Simulation summary

[rev-vdW-DF2] low-cristobalite SiO₂(101) (single-silanol coverage: 4.9 nm⁻²), band of the O-H stretch of hydrogen-bonded OH bonded to Ge (mixed with the O-H stretch of hydrogen-bonded OH bonded to Si; the lower in wavenumber of 2 such; one mode per cell) at the reacting site before the step Ge-O-H* + HfCl4 → Ge-O-HfCl3* + HCl (earlier: GeCl4 binds at O-H and loses Cl as HCl, then H2O replaces the grafted group's Cl with OH, releasing HCl (three times)), 1.6 nm² cell (remark: not checked against measurements): surface-normal component of the infrared intensity per cell = 15 km/mol